Within r²SCAN+rVV10, SbNS2Cl6 in Immm is found to have an electron density of states mass of 0.62 m_e, an effective density of conduction states at 300 K of 1.2e+19 per cm³, a distance to the next conduction band of 0.35 eV, a hole mass of 1.6 m_e, a hole density of states mass of 2.2 m_e and an effective density of valence states at 300 K of 8.4e+19 per cm³.

Within r²SCAN+U, MnCrTeO6 in C2/c is found to have an electron density of states mass of 2.0 m_e, an effective density of conduction states at 300 K of 7.3e+19 per cm³, a distance to the next conduction band of its spin of 0.39 eV, a distance to the conduction bottom of the other spin of 2.09 eV, a hole mass of 4.3 m_e and a hole density of states mass of 5.4 m_e.

Within r²SCAN+rVV10, C26H38Ge2N4 in P-1 is found to have an electron density of states mass of 2.4 m_e, an effective density of conduction states at 300 K of 9.4e+19 per cm³, a distance to the next conduction band of 0.03 eV, a hole mass of 3.0 m_e, a hole density of states mass of 3.0 m_e and an effective density of valence states at 300 K of 1.3e+20 per cm³.

Within r²SCAN+rVV10, CsNa2SbBr6 in R3 is found to have an electron density of states mass of 16 m_e, an effective density of conduction states at 300 K of 1.6e+21 per cm³, a distance to the next conduction band of 0.05 eV, a hole mass of 10 m_e, a hole density of states mass of 15 m_e and an effective density of valence states at 300 K of 1.4e+21 per cm³.

Within r²SCAN+rVV10, C12H16Br2O2 in P-1 is found to have an electron density of states mass of 6.1 m_e, an effective density of conduction states at 300 K of 3.8e+20 per cm³, a distance to the next conduction band of 0.21 eV, a hole mass of 9.9 m_e, a hole density of states mass of 8.8 m_e and an effective density of valence states at 300 K of 6.6e+20 per cm³.

NiV3O8 in P1 was studied in r²SCAN+U, where its electron density of states mass equals 4.3 m_e, its effective density of conduction states at 300 K equals 2.2e+20 per cm³, its distance to the next conduction band of its spin equals 0.27 eV, its distance to the conduction bottom of the other spin equals 0.27 eV, its hole mass equals 3.9 m_e and its hole density of states mass equals 4.4 m_e.

BaAgInF6 in P312 was studied in r2SCAN, where its electron density of states mass equals 0.59 m_e, its effective density of conduction states at 300 K equals 1.1e+19 per cm³, its distance to the next conduction band equals 3.65 eV, its hole density of states mass equals 45 m_e, its effective density of valence states at 300 K equals 7.6e+21 per cm³ and its distance to the next valence band equals 0.00 eV.

Within r²SCAN+rVV10, CdAt2 in P-3m1 is found to have an electron density of states mass of 0.14 m_e, an effective density of conduction states at 300 K of 1.3e+18 per cm³, a distance to the next conduction band of 2.32 eV, a hole mass of 0.70 m_e, a hole density of states mass of 4.0 m_e and an effective density of valence states at 300 K of 2e+20 per cm³.

potassium pentafluorotellurate in Pbcm was studied in r2SCAN, where its electron density of states mass equals 1.1 m_e, its effective density of conduction states at 300 K equals 2.7e+19 per cm³, its distance to the next conduction band equals 0.05 eV, its hole mass equals 4.2 m_e, its hole density of states mass equals 3.7 m_e and its effective density of valence states at 300 K equals 1.8e+20 per cm³.

infinite-layer SrCuO2 in P4/mmm was studied in r2SCAN, where its electron density of states mass equals 1.7 m_e, its effective density of conduction states at 300 K equals 5.8e+19 per cm³, its distance to the next conduction band of its spin equals 3.94 eV, its hole mass equals 0.47 m_e, its hole density of states mass equals 3.7 m_e and its effective density of valence states at 300 K equals 1.8e+20 per cm³.

Within r2SCAN, Ba4La3F17 in P1 is found to have an electron density of states mass of 24 m_e, an effective density of conduction states at 300 K of 3e+21 per cm³, a distance to the next conduction band of 0.03 eV, a hole density of states mass of 30 m_e, an effective density of valence states at 300 K of 4.2e+21 per cm³ and a distance to the next valence band of 0.01 eV.

Within r2SCAN, CsScF4 in Pmmn is found to have an electron density of states mass of 4.6 m_e, an effective density of conduction states at 300 K of 2.5e+20 per cm³, a distance to the next conduction band of 0.37 eV, a hole mass of 5.8 m_e, a hole density of states mass of 10 m_e and an effective density of valence states at 300 K of 8.3e+20 per cm³.

Within r2SCAN, Bi3O4Br in Pnna is found to have an electron density of states mass of 0.37 m_e, an effective density of conduction states at 300 K of 5.8e+18 per cm³, a distance to the next conduction band of 0.06 eV, a hole mass of 4.7 m_e, a hole density of states mass of 5.6 m_e and an effective density of valence states at 300 K of 3.4e+20 per cm³.

Within r²SCAN+U, Sr3CoNbO7 in Cm is found to have an electron density of states mass of 1.2 m_e, an effective density of conduction states at 300 K of 3.2e+19 per cm³, a distance to the next conduction band of its spin of 0.92 eV, a hole mass of 1.0 m_e, a hole density of states mass of 3.0 m_e and an effective density of valence states at 300 K of 1.3e+20 per cm³.

Within r2SCAN, yttrium phosphate in P21/c is found to have an electron density of states mass of 2.1 m_e, an effective density of conduction states at 300 K of 7.5e+19 per cm³, a distance to the next conduction band of 0.00 eV, a hole mass of 5.1 m_e, a hole density of states mass of 7.6 m_e and an effective density of valence states at 300 K of 5.3e+20 per cm³.

C16H28N2O5S in P1 was studied in r²SCAN+rVV10, where its electron density of states mass equals 6.1 m_e, its effective density of conduction states at 300 K equals 3.8e+20 per cm³, its distance to the next conduction band equals 0.12 eV, its hole density of states mass equals 23 m_e, its effective density of valence states at 300 K equals 2.7e+21 per cm³ and its distance to the next valence band equals 0.44 eV.